crystal, system, functional, remark, result
the reaction Ru(chd)* → Ru* + chd* on Ru(10-11), "chd: 1,3-cyclohexadiene", harmonic transition-state theory on r2SCAN+rVV10//rev-vdW-DF2, the same calculation in rev-vdW-DF2 missed its lab check on barriers; DFT didn't follow the whole path, "base-10 logarithm of the forward reaction rate constant in s⁻¹ at 200 °C 0.3; base-10 logarithm of the forward reaction rate constant in s⁻¹ at 300 °C 2.5; base-10 logarithm of the forward reaction rate constant in s⁻¹ at 400 °C 4.0; log10 kb (s⁻¹ per site, unit coverages) at 300 °C 0.6"
the reaction CH2OH* → CHOH* + H* on Mo(321), -, harmonic transition-state theory on optB88-vdW//rev-vdW-DF2, the same calculation in rev-vdW-DF2 missed its lab check on barriers, "base-10 logarithm of the forward reaction rate constant in s⁻¹ at 200 °C 5.3; base-10 logarithm of the forward reaction rate constant in s⁻¹ at 300 °C 6.5; base-10 logarithm of the forward reaction rate constant in s⁻¹ at 400 °C 7.4; log10 kb (s⁻¹ per site, unit coverages) at 300 °C 5.1"
cyclo[CCCH(O)CHCH](ads) → CCHCHCH(C)O(ads) on Ir(211), -, harmonic transition-state theory on RPBE//rev-vdW-DF2, -, base-10 logarithm of the forward reaction rate constant in s⁻¹ at 200 °C 4.2; base-10 logarithm of the forward reaction rate constant in s⁻¹ at 300 °C 5.8; base-10 logarithm of the forward reaction rate constant in s⁻¹ at 400 °C 6.9; log10 of the reverse rate coefficient in s⁻¹ at 300 °C 0.6
Rh(C2H5)(CO)2(ads) → Rh(C2H4)(CO)2(ads) + H(ads) on the Rh(111) surface, -, harmonic transition-state theory on rev-vdW-DF2, this method missed its lab check on barriers; further bonds break past the saddle, "base-10 logarithm of the forward reaction rate constant in s⁻¹ at 200 °C 10.1; base-10 logarithm of the forward reaction rate constant in s⁻¹ at 300 °C 10.8; base-10 logarithm of the forward reaction rate constant in s⁻¹ at 400 °C 11.3; log10 kb (s⁻¹ per site, unit coverages) at 300 °C 6.4"